{"formula": "MgPb2Se3", "sg": "P-3m1", "case": "S substituting for Se (site 3 of 4), 1 in 18", "xc": "r²SCAN", "energy of substitution [eV]": -0.06}